Within PET-OMat-S (machine-learned potential), Pd<sub>6</sub>Ag<sub>2</sub>Cu<sub>3</sub> (R-3m, rhombohedral) is found to have a formation energy from the elements of -0.07 eV per atom. Within r2SCAN meta-GGA, RbLiZnTeS (C222<sub>1</sub>, orthorhombic) is found to have a formation energy from the elements of -1.16 eV per atom. Within MACE-MPA-0 (machine-learned potential), SrMg<sub>6</sub>AlIn (P4mm, tetragonal) is found to have a formation energy from the elements of -0.10 eV per atom. ordered Mg<sub>0.25</sub>Zn<sub>0.5</sub>Hg<sub>0.25</sub>Se<sub>0.5</sub>Te<sub>0.5</sub> (Pm, monoclinic) was studied in HSE06 hybrid DFT, where its formation energy from the elements equals -0.71 eV per atom. Within WC, Co<sub>2</sub>Ni<sub>2</sub>PdSi<sub>10</sub> (Imm2, orthorhombic) (remark: doubtful: it includes the strain energy of another functional's geometry) is found to have a formation energy from the elements of -0.46 eV per atom. ordered PtGe<sub>0.5</sub>Sn<sub>0.5</sub> (Pmmn, orthorhombic) was studied in SevenNet-l3i5 (machine-learned potential), where its formation energy from the elements equals -0.51 eV per atom. Ag<sub>6</sub>SnSb (P-6m2, hexagonal) was studied in PBEsol+D3 (remark: doubtful: it includes the strain energy of another functional's geometry), where its formation energy from the elements equals 0.02 eV per atom. Within BEEF-vdW, Au2AgZn (P4/mmm) (remark: doubtful: it includes the strain energy of another functional's geometry) is found to have a formation energy from the elements of -0.10 eV per atom. Within optPBE-vdW, La<sub>8</sub>As<sub>3</sub>PSe<sub>4</sub> (C2, monoclinic) (remark: doubtful: it includes the strain energy of another functional's geometry) is found to have a formation energy from the elements of -1.89 eV per atom. Within PET-OMat-S (machine-learned potential), ordered Ga<sub>0.4</sub>Al<sub>0.6</sub>As<sub>0.6</sub>Sb<sub>0.4</sub> (Imm2, orthorhombic) is found to have a formation energy from the elements of -0.28 eV per atom. La<sub>3</sub>CoAl<sub>3</sub>Sn<sub>2</sub> (P-62m, hexagonal) was studied in MACE-MPA-0 (machine-learned potential), where its formation energy from the elements equals -0.58 eV per atom. Within MACE-MPA-0 (machine-learned potential), Co<sub>2</sub>CuPtNi<sub>3</sub> (P-1, triclinic) is found to have a formation energy from the elements of 0.00 eV per atom. TeP2O6ClF (P3) was studied in r2SCAN+rVV10, where its formation energy from the elements equals -1.92 eV per atom. Within DFT (PBEsol), Zr<sub>2</sub>ZnN (R-3m, rhombohedral) is found to have a formation energy from the elements of -1.07 eV per atom. Within GAM, Sc2AsPO8 (Amm2) is found to have a formation energy from the elements of -2.32 eV per atom. MnZn<sub>4</sub>Ga<sub>8</sub> (Immm, orthorhombic) was studied in r2SCAN meta-GGA, where its formation energy from the elements equals 0.03 eV per atom.